FI6Li4Mn (F-43m) | DFT-r2SCAN | spin-wave stiffness 417 meV Å² | exchange stiffness A 1.7 pJ/m
Br8CsCu2Mo (C2/m) | DFT-r2SCAN | spin-wave stiffness 1380 meV Å² | exchange stiffness A 1.5 pJ/m